compound, system, functional, remark, result
polar orthorhombic (Pca21) Hf0.5Zr0.5O2 with Ti on 6.25% of the cation sites, "clamped to the polar phase's (001) plane at -1% biaxial strain, in its own lowest orientation, one quasi-random Hf15Zr15Ti2O64 cell", r2SCAN+rVV10, -, average QTAIM atomic charge of Ti 2.36 e; average QTAIM atomic charge of Hf 2.73 e; average QTAIM atomic charge of Zr 2.69 e; average QTAIM atomic charge of O -1.34 e
m-phase ZrO2 (P21/c) with a titanium content of 12.5% of all cations, "clamped to the polar phase's (001) plane at +2% biaxial strain, in its own lowest orientation, one quasi-random Zr28Ti4O64 cell", r2SCAN+rVV10, -, average QTAIM atomic charge of Ti 2.35 e; average QTAIM atomic charge of Zr 2.68 e; average QTAIM atomic charge of O -1.32 e
"Ti-substituted Pca2₁ ZrO2, 6.25% of cation sites", "clamped to the polar phase's (111) plane at +3% biaxial strain, in its own lowest orientation, one quasi-random Zr30Ti2O64 cell", r2SCAN+rVV10, the best-oriented polar phase is strongly distorted, average QTAIM atomic charge of Ti 2.36 e; average QTAIM atomic charge of Zr 2.69 e; average QTAIM atomic charge of O -1.33 e
"tetragonal HfO2:Ti (P42/nmc, Ti at 6.25% of cations)", "clamped to the polar phase's (111) plane at +2% biaxial strain, in its own lowest orientation, one quasi-random Hf30Ti2O64 cell", r2SCAN+rVV10, "the tetragonal cell is distorted, and is tetragonal only on average", average QTAIM atomic charge of Ti 2.35 e; average QTAIM atomic charge of Hf 2.73 e; average QTAIM atomic charge of O -1.35 e
"Ti-substituted Pca2₁ HfO2, 25% of cation sites", "stress-free, one quasi-random Hf24Ti8O64 cell", r2SCAN+rVV10, -, average QTAIM atomic charge of Ti 2.36 e; average QTAIM atomic charge of Hf 2.73 e; average QTAIM atomic charge of O -1.32 e
"tetragonal HfO2:Ti (P42/nmc, Ti at 12.5% of cations)", "clamped to the polar phase's (001) plane at +2% biaxial strain, in its own lowest orientation, one quasi-random Hf28Ti4O64 cell", r2SCAN+rVV10, "the tetragonal cell is distorted, and is tetragonal only on average", average QTAIM atomic charge of Ti 2.34 e; average QTAIM atomic charge of Hf 2.73 e; average QTAIM atomic charge of O -1.34 e